DFT results

When CH3NC adsorbed on Mo(111) is calculated with RPBE//rev-vdW-DF2 (remark: the same calculation in rev-vdW-DF2 missed its lab check), the E_f [CH₄(g)/NH₃(g)/H₂(g) reference] is 2.56 eV.
When Ru(PF2)(PF3) adsorbed on Ru(0001) is calculated with RPBE//rev-vdW-DF2 (remark: the same calculation in rev-vdW-DF2 missed its lab check), the E_f (vs. Ru(s), HF(g), PH₃(g), H₂(g)) is -2.88 eV.